Simulation summary

At the r2SCAN ΔSCF on r2SCAN+rVV10 geometries level, a C atom (in C2CoNO3; bonded to O and Co, and to Ir of the surface) of reacted Co(CO)3(NO) (split into C2CoNO3 (on Ir) and CO (on Ir)) on bare Ir(111) (coverage 0.98 per nm²) (remark: its lab check passed, but had no case like this; other products may be lower) shows a C 1s core-level binding energy (CLBE, Fermi-level reference, aligned to one measured peak) of 285.55 eV.
At the DD-r2SCAN + one-dimensional multiphonon theory with HSE06 coupling level, Ti on Hf's site in HfZrO4 (Pc) (net spin 0 μB at charge 0 and 1 μB at charge -1) (remark: from an extrapolated curve; such values missed their lab check badly, and real capture can be far faster) shows a direct multiphonon electron capture cross-section at 300 K, charge state 0 of 3.7e-18 cm².
At the r2SCAN on a learned potential's geometries level, one hydrogen atom introduced into the amorphous Ta₅₀Si₂₀N₃₀ structure (mean across supercells) (remark: a learned potential made the glass; too high, as those sites weren't relaxed in DFT) shows a median excess energy of the other sites over the most stable one of 0.91 eV.
At the HSE06 ΔSCF on r2SCAN+rVV10 geometries level, a Ga atom (in C4H10Ga; bonded to 2 C, and to 2 O of the surface) of reacted GaEt3 (split into C4H10Ga (on O) and C2H5 (on Ga)) on bare (010) β-Ga₂O₃ (adsorption density 0.73 nm⁻²) (remark: its lab check passed, but had no case like this; the surface is metastable, as it has a lower form; its calibration, in a metal, may not carry over; other products may be lower) shows a Ga 2p3/2 binding energy (referenced to the vacuum level of the adsorbate-free surface, calibrated to one measured line) of 1122.91 eV.
At the HSE06 level, Mg on Al's site next to Y on Al's site in wurtzite AlN (P63mc) (charge 0, spin 1/2, about Cs symmetry, nucleus: Al with 4 N at 1.85 to 1.88 Å, 1.87 Å from the atom with the most spin, mean of 2 alike) (remark: the isotropic part lacks core polarization) shows a smallest-magnitude principal value of the ²⁷Al hyperfine tensor of -24.7 MHz, an intermediate-magnitude principal component of A(²⁷Al) of -26.7 MHz and an aluminum-27 A-tensor principal value with the largest magnitude of -27.5 MHz.
At the PBEsol on HSE06 geometries level, a Si vacancy (charge 0; 2.1 Å into the Si0.5Ge0.5 from the interface; nearest its centre are Ge at 2.0 Å, Si at 2.1 Å and Ge at 2.1 Å) in a stack of heteroepitaxial Si₀.₅Ge₀.₅ on Si(001) constrained to the substrate's in-plane lattice constant (remark: atoms' shifts narrowly missed their lab check; one small model of the interface) shows a defect-induced initial-state Ge 2p core-level shift for one atom 2.0 Å from the defect center of 0.06 eV, a defect-induced initial-state Si 2p binding-energy shift averaged over 2 atoms 2.1 Å from the defect center of 0.39 eV, a defect-induced initial-state Ge 2p core-level shift for one atom 2.1 Å from the defect center of 0.05 eV, a defect-induced initial-state Si 2p core-level shift for one atom 3.5 Å from the defect center of 0.28 eV, a defect-induced initial-state Ge 2p core-level shift for one atom 3.5 Å from the defect center of 0.10 eV and a defect-induced initial-state Si 2p binding-energy shift averaged over 2 atoms 3.6 Å from the defect center of 0.26 eV.
According to PBEsol ΔSCF on r2SCAN+rVV10 geometries, a C atom (bonded to 3 H and Ga; one of 3 alike) of intact adsorbed GaMe3 on a-Si₂N₂O carrying 1.7 NH₂, 3.4 OH and 3.4 NH groups per square nanometre (adsorption density 0.85 nm⁻²) (remark: its lab check passed, but had no case like this; one small patch, and a learned potential made the glass; the surface is metastable, as it has a lower form) has a C 1s binding energy (referenced to the vacuum level of the adsorbate-free surface, calibrated to one measured line) of 288.25 eV.
At the HSE06-D3(BJ)//r2SCAN+rVV10 level, the etch step *ZnF + *O + HF(g) + HF(g) → *ZnF-F + *O-H + HF(g), where F is shared with Zn and Zn (HF splitting its H-F bond over ZnF and O, with a second HF as the proton's relay) on fluorinated wurtzite ZnO(101̄0) at an F density of 11.9 per square nanometre (before the step the site Zn has bonds of 1.88, 1.93 and 1.99 (to O) and 2.05 Å (to F), 1.34 nm² slab cell) (remark: the surface is metastable, as it has a lower form) shows a theoretical electronic gap of the starting thin slab model, counting surface states of 3.03 eV, a position of the slab's highest filled level prior to reaction, with the vacuum level set to zero of -8.91 eV, a vacuum-aligned LUMO level of the starting slab of -5.89 eV, a theoretical thin-slab E_gap incl. surface states after reaction and desorption of any volatile product of 2.96 eV, a highest occupied eigenvalue of the reacted slab, referenced to the vacuum level, with no gas-phase products present of -8.60 eV and an E_LUMO − E_vac of the slab (after the step, any gaseous product desorbed) of -5.64 eV.
According to r2SCAN+rVV10, the band of the torsion of CH3 bonded to N (mixed with the skeletal bend at Hf bonded to three N and O; 2 modes per cell) at the reacting site after the step O-H* + Hf(NMe2)4 → O-Hf(NMe2)3* + HNMe2 on Si₀.₅Ge₀.₅(100), dimers OH-terminated on Si and H-terminated on Ge, alternating sides along the row (1.2 nm² supercell) (remark: not checked against measurements; one random arrangement of the alloy; the product may have lower forms) has an infrared intensity I_⊥ (per cell, field perpendicular to the surface plane) of 1.4 km/mol.
At the HSE06+D3(BJ)//r2SCAN+rVV10 level, Co_2 cluster on the clean m-ZrO₂(1̄11) surface (minimum-energy configuration found, non-reacted with the surface) (remark: the same calculation in r2SCAN+rVV10 missed its lab check; rests on an intact structure that is metastable against reacting with the surface) shows a cluster binding energy per atom vs. separated adatoms on the surface (positive = bound) of 0.61 eV and a detachment energy of one atom to an isolated adatom of 1.21 eV.
At the r2SCAN level, an O atom (bonded to 2 Ga and 1 Zn; 2.71 Å from the defect) at interstitial H (charge -1; as H on metal; nearest metals Zn at 1.6 Å, Ga at 1.9 Å, Ga at 2.9 Å, Ga at 2.9 Å and Ga at 3.0 Å) in amorphous GaZnO_x (Ga/Zn = 2/1) (remark: not checked against measurements; a learned potential made the glass; usually not the lowest form at this charge; without the cell's charged background, about 0.2 eV higher per unit of positive charge; with the core hole its sign may differ) shows an initial-state O 1s core-level shift (CLS) from the mean O binding energy in the defect-free film of 0.01 eV and an initial-state O 1s core-level shift (CLS) from the same atom's binding energy in the pristine structure of -0.32 eV.
According to HISS, the Vac_Ga-Al_Ga associate in wurtzite GaN (#186) (total magnetic moment 2 μB for q = +1 and 3 μB for q = 0, metastable configuration at q = +1) (remark: may be a broken-symmetry spin state; the spin is unsure) has a configuration coordinate displacement ΔQ for the +1/0 transition of 1.74 amu^½ Å and a largest shift in atomic position between the relaxed +1 and 0 charge states of 0.14 Å.